Calculated properties

We ran DFT-PBEsol on YInOTe2 in P4/nmm and found that its DOS within ~0.2 eV of E_F is 0.387 states/eV per atom.
When Cr2B3 in Cmcm (applied [100]–[001] shear of +2.4%) is calculated with DFT-PBEsol, the DOS within ~0.2 eV of E_F is 0.631 states/eV per atom, the energy relative to the unstrained structure is 3.293 meV per atom and the shear stress σ_s is 5.756 GPa.
When NbO in P4/nmm is calculated with DFT-r2SCAN, the DOS within ~0.2 eV of E_F is 0.706 states/eV per atom and the mean magnitude of the group velocity on the Fermi surface is 3.362 10⁵ m/s.
When SrFe2Se4 in I4/m is calculated with PBEsol+SOC, the DOS within ~0.2 eV of E_F is 0.710 states/eV per atom, the max. atomic spin moment m_s is 0.445 μ_B and the maximum absolute local orbital moment is 0.046 μ_B.
When Cu2RhTi in I4/mmm (+1.5% axial strain in the [100] direction) is calculated with BLYP, the DOS within ~0.2 eV of E_F is 0.485 states/eV per atom, the mean magnitude of the group velocity on the Fermi surface is 3.472 10⁵ m/s, the energy relative to the unstrained structure is 0.898 meV per atom and the uniaxial stress (tension positive) is 1.444 GPa.
When AlB4NP4 in R3m (at 20 GPa) is calculated with GFN1-xTB (tight binding), the DOS within ~0.2 eV of E_F is 0.326 states/eV per atom.
When Al4NiAg2 in R-3m is calculated with DFT-r2SCAN, the DOS within ~0.2 eV of E_F is 0.270 states/eV per atom, the arithmetic mean of the Voigt and Reuss shear moduli is 38.30 GPa, the E_VRH is 103.4 GPa, the elastic modulus C11 is 179.8 GPa, the elastic modulus C12 is 96.75 GPa and the elastic modulus C13 is 68.88 GPa.
When InCoGe in P4/nmm is calculated with WC, the DOS within ~0.2 eV of E_F is 0.425 states/eV per atom, the degree of spin polarisation around E_F is 8.74 %, the max. atomic spin moment m_s is 0.562 μ_B, the magnetocrystalline anisotropy energy (positive for an easy axis) is 0.036 meV per atom, the magnetocrystalline anisotropy energy density (positive for an easy axis) is 0.352 MJ/m³ and the orbital magnetic moment of the most magnetic element is 0.047 μ_B.